Simulation summary

Na₁₀CuAgAs₄ (P2/m) was studied in WC (remark: doubtful: it includes the strain energy of another functional's geometry), where its enthalpy of mixing ΔH_mix from the R3̄m end members Na₅AgAs₂ and Na₅CuAs₂ equals 1.032 meV/atom.